## RbVBr6 (C2/m)
HSE06 results
calculated smallest direct gap: 1.383 eV
hole mass (harmonic mean over directions): 1.683 m_e

## ordered GeS0.25Se0.5Te0.25 (P4/mmm)
r2SCAN results
calculated band gap: 0.0 eV

## Sb4Se3 (Pnma), at 2 GPa
r2SCAN+D3(BJ) results
lattice constant a: 9.247 Å
lattice constant b: 8.271 Å
lattice constant c: 10.64 Å
density: 5.910 g/cm³
mean distance to the nearest neighbour: 2.590 Å
shortest distance from Sb to its first shell of neighbours: 2.564 Å

## MgScTa (I4mm)
LAK results
energy of formation: 0.1 eV/atom

## IrRhCdPb (F-43m)
PBEsol results
density of states within about 0.2 eV of the Fermi level: 0.684 states/eV per atom
mean Fermi velocity: 3.568 10⁵ m/s
elastic constant C11: 155.3 GPa
elastic constant C12: 171.9 GPa
elastic constant C44: 65.04 GPa

## RbSnInBr4Cl2 (C2)
PET-MAD-S 1.6 (machine-learned potential) results
volume: 37 Å³/atom

## HfZnIn2 (P4/mmm)
WC results
volume: 19 Å³/atom

## ordered KAuSe0.75S0.25 (Pm)
PET-MAD-S 1.6 (machine-learned potential) results
energy of formation: -0.9 eV/atom